Task: estimate the r2SCAN+rVV10 result for Gd-doped, O-deficient tetragonal HfO$_{2}$ (P42/nmc) with Gd on 6.25% of cation sites and compensating vacancies on 1.56% of O sites (stress-free, one quasi-random Hf30Gd2O63 cell) (remark: the cell is held, and may deform if free).
Answer: mean Born effective charge on Gd atoms 4.04 e, mean Born effective charge on Hf atoms 5.25 e and mean Born effective charge on O atoms -2.63 e

Task: estimate the r2SCAN+rVV10 result for polar orthorhombic (Pca21) ZrO2 with Gd on 3.12% of the cation sites and F on 1.56% of the anion sites (stress-free, one quasi-random Zr31GdO63F cell).
Answer: mean Born effective charge on Gd atoms 4.06 e, mean Born effective charge on Zr atoms 5.36 e, mean Born effective charge on O atoms -2.68 e and mean Born effective charge on F atoms -1.57 e

Q: What does r2SCAN+rVV10 give for monoclinic (P21/c) Hf$_{0.5}$Zr$_{0.5}$O$_{2}$ where Gd and Ge occupy 12.5% and 6.25% of the cation sites and compensating vacancies occupy 3.12% of the O sites (stress-free, one quasi-random Hf13Zr13Gd4Ge2O62 cell) (remark: the cell is held, and may deform if free)?
A: The mean Born effective charge on Gd atoms is 4.01 e, the mean Born effective charge on Hf atoms is 5.09 e, the mean Born effective charge on Zr atoms is 5.20 e, the mean Born effective charge on Ge atoms is 4.18 e and the mean Born effective charge on O atoms is -2.55 e.

Q: What does r2SCAN+rVV10 give for monoclinic (P21/c) ZrO2 with Gd on 6.25% of the cation sites and compensating vacancies on 1.56% of the O sites (clamped to the polar phase's (001) plane at -2% biaxial strain, in its own lowest orientation, one quasi-random Zr30Gd2O63 cell)?
A: The mean Born effective charge on Gd atoms is 3.98 e, the mean Born effective charge on Zr atoms is 5.28 e and the mean Born effective charge on O atoms is -2.64 e.

Q: What does r2SCAN+rVV10 give for Hf$_{0.5}$Zr$_{0.5}$O$_{2}$:Gd (6.25 cat%) in the monoclinic P21/c phase with compensating V_O on 1.56% of sites (clamped to the polar phase's (001) plane at +1% biaxial strain, in its own lowest orientation, one quasi-random Hf15Zr15Gd2O63 cell)?
A: The mean Born effective charge on Gd atoms is 3.95 e, the mean Born effective charge on Hf atoms is 5.13 e, the mean Born effective charge on Zr atoms is 5.22 e and the mean Born effective charge on O atoms is -2.59 e.

Task: estimate the r2SCAN+rVV10 result for polar orthorhombic (Pca21) HfO2 with Gd on 6.25% of the cation sites, Ti on 3.12% of the cation sites and compensating vacancies on 1.56% of the O sites (stress-free, one quasi-random Hf29Gd2TiO63 cell).
Answer: mean Born effective charge on Gd atoms 4.06 e, mean Born effective charge on Hf atoms 5.19 e, mean Born effective charge on Ti atoms 4.86 e and mean Born effective charge on O atoms -2.60 e

Task: estimate the r2SCAN+rVV10 result for polar orthorhombic (Pca21) HfO2 with Gd on 3.12% of the cation sites and Ta on 3.12% of the cation sites (stress-free, one quasi-random Hf30GdTaO64 cell).
Answer: mean Born effective charge on Gd atoms 4.05 e, mean Born effective charge on Hf atoms 5.21 e, mean Born effective charge on Ta atoms 6.20 e and mean Born effective charge on O atoms -2.60 e

Q: What does r2SCAN+rVV10 give for Gd-doped, O-deficient tetragonal Hf$_{0.5}$Zr$_{0.5}$O$_{2}$ (P42/nmc) with Gd on 12.5% of cation sites and compensating vacancies on 3.12% of O sites (clamped to the polar phase's (111) plane at +2% biaxial strain, in its own lowest orientation, one quasi-random Hf14Zr14Gd4O62 cell) (remark: the tetragonal cell is distorted, and is tetragonal only on average)?
A: The mean Born effective charge on Gd atoms is 4.03 e, the mean Born effective charge on Hf atoms is 5.20 e, the mean Born effective charge on Zr atoms is 5.30 e and the mean Born effective charge on O atoms is -2.63 e.

Task: estimate the r2SCAN+rVV10 result for Gd-doped, O-deficient tetragonal HfO$_{2}$ (P42/nmc) with Gd on 6.25% of cation sites and compensating vacancies on 1.56% of O sites (clamped to the polar phase's (001) plane at -2% biaxial strain, in its own lowest orientation, one quasi-random Hf30Gd2O63 cell).
Answer: mean Born effective charge on Gd atoms 4.05 e, mean Born effective charge on Hf atoms 5.26 e and mean Born effective charge on O atoms -2.64 e

Q: What does r2SCAN+rVV10 give for monoclinic (P21/c) Hf$_{0.5}$Zr$_{0.5}$O$_{2}$ where Gd and Ga occupy 6.25% and 6.25% of the cation sites and compensating vacancies occupy 3.12% of the O sites (stress-free, one quasi-random Hf14Zr14Gd2Ga2O62 cell)?
A: The mean Born effective charge on Gd atoms is 3.98 e, the mean Born effective charge on Hf atoms is 5.09 e, the mean Born effective charge on Zr atoms is 5.22 e, the mean Born effective charge on Ga atoms is 3.48 e and the mean Born effective charge on O atoms is -2.57 e.

Q: What does r2SCAN+rVV10 give for monoclinic (P21/c) Hf$_{0.5}$Zr$_{0.5}$O$_{2}$ where Gd and Ce occupy 12.5% and 6.25% of the cation sites and compensating vacancies occupy 3.12% of the O sites (stress-free, one quasi-random Hf13Zr13Gd4Ce2O62 cell)?
A: The mean Born effective charge on Gd atoms is 4.00 e, the mean Born effective charge on Hf atoms is 5.15 e, the mean Born effective charge on Zr atoms is 5.21 e, the mean Born effective charge on Ce atoms is 5.27 e and the mean Born effective charge on O atoms is -2.60 e.

Q: What does r2SCAN+rVV10 give for P42/nmc Hf$_{0.5}$Zr$_{0.5}$O$_{2}$ containing 3.12 cation% Gd, 3.12 cation% Sc and compensating vacancies on 1.56% of O sites (stress-free, one quasi-random Hf15Zr15GdScO63 cell)?
A: The mean Born effective charge on Gd atoms is 4.03 e, the mean Born effective charge on Hf atoms is 5.30 e, the mean Born effective charge on Zr atoms is 5.38 e, the mean Born effective charge on Sc atoms is 3.90 e and the mean Born effective charge on O atoms is -2.67 e.